DFT results

Compound, Symmetry, Functional, Isochoric specific heat at 298 K [J/(g K)]
BiRuO4, Pc, r2SCAN, 0.319
MnInAlS4, "I-4, No. 82", r2SCAN, 0.475
Sr5Te4Se, "I4/mmm, No. 139", r2SCAN+rVV10, 0.238
InCrF4, "C2/c, No. 15", r2SCAN+U, 0.525